Simulation summary

compound, symmetry, system, functional, remark, result
(0001) β-Si3N4 bearing 6.0 Si-H bonds and 6.0 NH groups per nm², -, "etch step (*N)2(*NH)SiH + HF(g) + HF(g) → (*N)(*NH)SiHF + *NH + HF(g) (HF breaking the Si-N back bond (to *N), with a second HF as the proton's relay), 1.50 nm² cell", r2SCAN+rVV10, this method missed its lab check on barriers; a better way to the gas may need less, "overall Ea (max. rise from any state to a later one, incl. desorption) 0.96 eV"
wurtzite AlN(0001) capacitor with shorted TaC(110) electrodes, -, "8 cation planes thick, rock-salt TaC strained to fit the film, abrupt single-domain model, planes counted from the interface that the polarization points away from", r2SCAN+rVV10, not checked against measurements; an electrode reconstructed, layer-averaged cation Bader charge (cation layer 1) 2.39 e; layer-averaged cation Bader charge (cation layer 2) 2.40 e; layer-averaged cation Bader charge (cation layer 3) 2.40 e; layer-averaged cation Bader charge (cation layer 4) 2.40 e; layer-averaged cation Bader charge (cation layer 5) 2.40 e; layer-averaged cation Bader charge (cation layer 6) 2.40 e
the reaction cyclo[CH2CH2CHCHCH]* → CpH* + H* on Si-terminated ZrSi2(021) (axes c < a < b), -, -, harmonic transition-state theory on r2SCAN+rVV10//rev-vdW-DF2, the same calculation in rev-vdW-DF2 missed its lab check on barriers, log10 of the forward rate constant in s⁻¹ at 200 °C 2.2; log10 of the forward rate constant in s⁻¹ at 300 °C 4.1; log10 of the forward rate constant in s⁻¹ at 400 °C 5.5; log10 of the reverse reaction rate per site in s⁻¹ at unit coverages and 300 °C 1.1
Ta4N5, I4/m, "dissolved Au, rich limits set by the pure elements or spontaneous vacancies, ignoring other compounds", optB86b-vdW on r2SCAN geometries, "not checked against measurements; a lower, disordered structure isn't counted; this route is in doubt", "Ta-rich equilibrium activation enthalpy of interstitial diffusion, with its most stable site as the zero of energy 7.14 eV; N-rich equilibrium activation enthalpy of interstitial diffusion, with its most stable site as the zero of energy 6.08 eV"
gas-phase oxidative addition Rh(C2H4)(acac) + N2H4 → Rh(C2H4)(acac)(NH2)2, -, acac: acetylacetonate, transition-state theory with Eckart tunneling on ωB97M-V//ωB97X-D3(BJ), this method missed its lab check on rates; spin-contaminated; may be far slower at low pressure, base-10 logarithm of the high-pressure-limit probability of reaction per collision at 100 °C -12.8; base-10 logarithm of the high-pressure-limit probability of reaction per collision at 200 °C -11.3; base-10 logarithm of the high-pressure-limit probability of reaction per collision at 300 °C -10.3; base-10 logarithm of the high-pressure-limit probability of reaction per collision at 400 °C -9.5
hydrogen-passivated Si0.5Ge0.5(100)-2×1 surface with a single H bonded to every dimer atom, -, "etch step (*Ge)(*Si)(*SiH)GeH + H(g) → (*Ge)(*SiH)GeH2 + *Si• (H• breaking the Ge-Si back bond, from the Ge side), at a site with one Ge that starts bonded to H at 1.54, Si at 2.40, Si at 2.46 and Ge at 2.44 Å, whose 2.40 Å bond breaks, 1.22 nm² cell", HSE06-D3(BJ)//r2SCAN+rVV10, not checked against measurements; one random arrangement of the alloy, product energy relative to the separated reactants -0.84 eV
"In-Ga-Zn oxide (amorphous, 1:4:1 metal atomic ratio)", -, "O atom (bonded to 1 In, 2 Ga and 1 Zn; 2.60 Å from the defect) at an O vacancy (charge 0; the missing O was bonded to 3 Ga and 1 Zn; nearest metals Ga at 1.4 Å, Ga at 1.8 Å, Ga at 2.4 Å, Zn at 2.5 Å and Ga at 3.7 Å)", r2SCAN, such values missed their lab check; a learned potential made the glass, ¹⁷O quadrupole coupling constant (C_Q) 2.50 MHz; quadrupole asymmetry parameter η 0.79
RhF6(ads) → RhF5(ads) + F(ads) on Rh(111) at an Al precoverage of 11.9 nm⁻², -, 1.01 nm² cell, rev-vdW-DF2, this method missed its lab check on clean surfaces' barriers; the search may have missed a lower arrangement of the layer; further bonds break past the saddle, "transition-state energy relative to the gas-phase reactant -8.60 eV; ΔΔE_TS (covered − clean, each vs. gas phase) -4.83 eV"
cassiterite (SnO2), -, "rhenium atom occupying a tin lattice site, charge +2, spin 1/2, about D2h symmetry, nucleus: O with 3 Sn at 2.05 to 2.10 Å, 3.78 Å from the atom with the most spin, mean of 4 alike", HSE06, -, ¹⁷O HFC principal value Aii (lowest in magnitude) -6.28 MHz; oxygen-17 hyperfine interaction tensor eigenvalue with the middle absolute value -6.45 MHz; principal component of A(¹⁷O) with the largest absolute value -11.9 MHz; core contribution to the ¹⁷O Fermi contact term 1.33 MHz
Mn at the Σ3(110) twist GB in bcc Mo, -, "substituting for Mo, 2.37 solute atoms per nm²", LDA + Landauer transport, the same calculation in r2SCAN missed its lab check on pure metals' clean boundaries; the functionals differ widely on the added resistance; what a magnetic solute adds depends strongly on the functional; the functionals differ on the solute's moment; may not be converged, solute-induced increase in specific grain boundary resistance 0.067 fΩ m²; specific resistance 0.794 fΩ m²; electron reflection coefficient R (mean) 49.1 %; area-normalized Landauer conductance 0.6176 ×10¹⁵ S/m²
"SiH4* → SiH3* + H* on Nb-precovered, Si-terminated NbSi2(10-12) (16.9 Nb/nm²)", -, 1.53 nm² cell, optB88-vdW//rev-vdW-DF2, the same calculation in rev-vdW-DF2 missed its lab check on clean surfaces' barriers; the surface itself rearranges; counts from the reactant's rearranged layer; the layer is metastable; the clean surface's value is doubtful, "ΔΔE_TS (covered − clean, each vs. gas phase) -1.55 eV"
a-GaZnO (Ga:Zn = 2:1), -, "O atom (bonded to 3 Ga; 2.76 Å from the defect) at an O vacancy holding two H (charge +2; as one H on metal and a hydroxyl; the missing O was bonded to 2 Ga and 2 Zn; nearest metals Ga at 1.7 Å, Ga at 2.3 Å, Zn at 2.4 Å, Zn at 2.5 Å and Ga at 3.5 Å)", r2SCAN, "not checked against measurements; a learned potential made the glass; without the cell's charged background, about 0.2 eV higher per unit of positive charge; with the core hole its sign may differ", "initial-state contribution to the O 1s binding energy shift from the average over O atoms in the defect-free film 0.95 eV; initial-state contribution to the O 1s binding energy shift, referenced to the same atom with no defect present -0.13 eV"
AlN(10-10) with 1 ML of OH on Al and 1 ML of H on N (1 ML = one per top-layer atom of that element), -, "Cl atom (bonded to Zr; one of 4 alike) of intact adsorbed ZrCl4, coverage 1.08 per nm²", r2SCAN+rVV10, "the surface is metastable, as it has a lower form", bond distance R(Cl–Zr) 2.36 angstrom; height above the topmost non-hydrogen atom of the adsorbate-free surface 3.1 angstrom
hafnia (HfO2), Pca21, "Ta(Hf)-Al(Hf) associate, charge -1, spin 1/2, about C1 symmetry, nucleus: Al with 6 O at 1.89 to 2.10 Å, part of the defect, 3.73 Å from the atom with the most spin", PBEsol on HSE06 geometries, "the electron may be partly the host's own; the sign means little, as η is near 1", quadrupole coupling constant CQ(²⁷Al) 2.22 MHz
Ru diffusion along the coincidence interface of Cu(111) with two sheets of graphene, -, "matched at 12:13 surface cells, rotated by 16.1°, graphene strained by -1.5% and -1.5%", RPBE+D4, the same calculation in r2SCAN missed its lab check; an idealized interface, sum of migration energy along [-101] and any defect formation energy 2.29 eV; sum of migration energy along [1-21] and any defect formation energy 2.29 eV
zinc-blende gallium(III) arsenide, F-43m, "Ga(As)-Cu(Ga) associate, in its lowest form at each charge", HSE06, the spin is unsure, "defect relaxation volume for q = 0 3.9 Å^3; lowest (most negative or least positive) strain derivative of the formation energy among defect orientations, (001) biaxial tension, q = 0 -42 meV/%; (dE_f/dε_∥)_max over orientations, (001) biaxial strain, tension positive, q = 0 -9 meV/%; strain derivative of the defect formation energy for uniaxial stress along [110] (tensile strain positive), charge state 0, minimum over defect orientations -83 meV/%; rate of change of the formation energy with uniaxial-stress tensile strain along [110], q = 0, highest value over orientations 42 meV/%"
tetragonal P42/nmc HfO2 with Sc substituting 6.25% of the cation sites and charge-compensating vacancies on 1.56% of the O sites, -, "clamped to the polar phase's (001) plane at 0% biaxial strain, in its own lowest orientation, one quasi-random Hf30Sc2O63 cell", HSE06 on r2SCAN+rVV10 geometries, "the same calculation in r2SCAN+rVV10 missed its lab check; the tetragonal cell is distorted, and is tetragonal only on average", "energy difference from the polar Pca2_1 film, E − E_film(Pca2_1) 50.2 meV per formula unit"
SiO2 on 4H-SiC(11-20), -, Si atom (bonded to 3 O at 1.58 to 1.68 Å and 1 Si at 2.33 Å; 1.4 Å from the defect's centre; 1.6 Å into the amorphous SiO2 from the interface) at an O vacancy (charge 0; 2.0 Å into the amorphous SiO2 from the interface) in a stack, HSE06, one small model of the interface, IAO atomic charge of silicon in the electronic ground state 1.42 e
a-GaZnO (Ga:Zn = 1:2), -, "O atom (bonded to 1 Ga and 2 Zn; 3.68 Å from the defect) at an O vacancy (charge 0; the missing O was bonded to 1 Ga and 2 Zn; nearest metals Ga at 1.5 Å, Zn at 1.5 Å, Zn at 2.1 Å, Ga at 3.2 Å and Zn at 3.4 Å)", HSE06 on r2SCAN geometries, "such values missed their lab check; a learned potential made the glass; the sign means little, as η is near 1", ¹⁷O quadrupole coupling constant (C_Q) -4.44 MHz
the gas-phase ligand exchange GaH2(CH3) + SiH4 → GaH3 + SiH3CH3, -, -, ωB97M-V//ωB97X-D3(BJ), not checked against measurements, activation enthalpy at 298 K relative to the separated reactants on the singlet surface 111.8 kJ mol⁻¹
reaction Mo(N(CH3)2)4(g) + 5/2 N2H4(g) → MoN(s) + 8 HCN(g) + 13 H2(g), -, -, rev-vdW-DF2, "this method missed its lab check, putting depositions too far uphill", "electronic contribution to the reaction energy 11.44 eV; ΔG_rxn (200 °C, each gas at 1 bar) -3.13 eV; ΔG_rxn (300 °C, each gas at 1 bar) -5.48 eV; ΔG_rxn (400 °C, each gas at 1 bar) -7.86 eV"
IGZO (InGaZnO4), P2/m, "N(O)-Li(Zn) associate, with its cations ordered, on the O site with 2 Ga + 2 Zn neighbours at a mean 2.03 Å, net spin 0 μB at charge 0 and 1 μB at charge -1, in a metastable form at charge 0", r2SCAN, one charge is never the lowest (negative U); a lower electronic state was found; one charge would lose its carrier to a band; such energies were too low in their lab check, classical (Franck-Condon) emission energy for radiative electron capture at charge 0 1.59 eV; E_abs for hole photoemission to the valence band from q = 0 (vertical) 0.20 eV
transition state of the gas-phase silylation MnCp2 + SiH4 → Mn(SiH3)Cp + CpH, -, sextet path, ωB97X-D3(BJ), -, breaking Mn–C bond length 2.45 angstrom; Mayer bond order for the Mn-C bond being cleaved 0.81; breaking H–Si bond length 1.90 angstrom; Mayer bond order for the H-Si bond being cleaved 0.43; Mn···Si separation in the nascent bond 2.64 angstrom; Mayer bond order of the forming Mn-Si bond 0.52
oxygen vacancy (V_O) in the vicinity of the GeO2/Ge(110) interface, -, "0.3 Å into the amorphous GeO2 from interface 1, at a site bonded to 2 Ge", TASK, one site in one model; one charge is only metastable; a charge may be bound only by the small cell; the same calculation in HSE06 missed its lab check, "ε(0/-2) − E_VBM, Ge 0.96 eV"